Task: estimate the r²SCAN result for V3Mo in Fm-3m, #225.
Answer: partial DOS of V 3d states at E_F per eV and V atom 1.30 and partial DOS of Mo 4d states at E_F per eV and Mo atom 0.57

Q: What does HSE give for ThFe4P12 in Im-3, #204?
A: The calculated direct band gap is 1.27 eV, the calculated electronic band gap E_g with SOC included is 1.07 eV and the calculated E_g^dir (with SOC) is 1.26 eV.

Task: estimate the r²SCAN result for Nd2Mn3Cu9As7 in P-6, #174.
Answer: density of states at the Fermi level 0.084 per eV per atom

Task: estimate the r²SCAN result for CeCuAs2 in P4/nmm.
Answer: site-projected magnetic moment of Ce 0.78 μB

Q: What does r²SCAN+U give for AgCu2NiCl6 in P-1, #2?
A: The partial DOS of Ag 4d states at E_F per eV and Ag atom is 0.34, the partial DOS of Cu 3d states at E_F per eV and Cu atom is 1.37, the partial DOS of Ni 3d states at E_F per eV and Ni atom is 0.039 and the partial DOS of Cl 3p states at E_F per eV and Cl atom is 0.32.

Q: What does r²SCAN give for LaAgSe2 in P-421m?
A: The non-SOC r2SCAN band gap is 1.46 eV.

Task: estimate the r²SCAN+rVV10 result for Mg4MnSe5 in I-4, #82.
Answer: magnetic moment 0.0 Bohr magnetons per atom

Q: What does r²SCAN give for PdCuAu2 in Fm-3m, #225?
A: The number of electrons in occupied 4d states per Pd atom is 9.5, the centroid of the occupied Pd 4d PDOS (E_F = 0) is -2.46 eV, the number of electrons in occupied 3d states per Cu atom is 9.8, the centroid of the occupied Cu 3d PDOS (E_F = 0) is -2.25 eV, the number of electrons in occupied 5d states per Au atom is 9.8 and the centroid of the occupied Au 5d PDOS (E_F = 0) is -4.28 eV.

Task: estimate the r²SCAN+rVV10 result for C15H14O4 in P-1, #2.
Answer: E_f -0.3 eV/atom

Task: estimate the r²SCAN result for Ti4WC5 in R-3m, #166.
Answer: ρλ along the worst axis 21.0 ×10⁻¹⁶ Ω m²

Q: What does HSE give for CaCd2Br6 in C2/m, #12?
A: The calculated E_g is 4.2 eV.

Q: What does r²SCAN give for LaMgAuP2 in P3m1, #156?
A: The mean atoms-in-molecules (AIM) charge on La is 1.69 e, the mean atoms-in-molecules (AIM) charge on Mg is 1.64 e, the mean atoms-in-molecules (AIM) charge on Au is -0.46 e and the mean atoms-in-molecules (AIM) charge on P is -1.44 e.

Task: estimate the r²SCAN+U result for Li2FeO2 in C2/m, #12.
Answer: energy offset ΔE to the next same-spin valence band 0.00 eV

Task: estimate the r²SCAN shifted to the HSE06 gap + SOC result for Ba2BiAlS5 in Pnma.
Answer: refractive index extrapolated to infinite wavelength 2.39, electronic dielectric constant 5.72, n at 589 nm 2.55, static electronic birefringence 0.071, birefringence value (Δn) at λ = 589 nm 0.102 and V-number 9.9

Q: What does r²SCAN+rVV10 give for K2AgI4 in P21/m?
A: The main component V_zz of the EFG tensor at Ag is -9.90 ×10²¹ V/m² and the EFG asymmetry parameter η at the Ag site is 0.78.

Q: What does r²SCAN+rVV10 give for Ba2InBiAs in P2_1/m, #11?
A: The main component V_zz of the EFG tensor at In is -9.31 ×10²¹ V/m², the EFG asymmetry parameter η at the In site is 0.25, the magnitude of the In quadrupole coupling constant is 174 MHz, the position of the highest-frequency peak in the indium NQR spectrum is 28.8 MHz, the main component V_zz of the EFG tensor at Bi is -41.3 ×10²¹ V/m² and the EFG asymmetry parameter η at the Bi site is 0.51.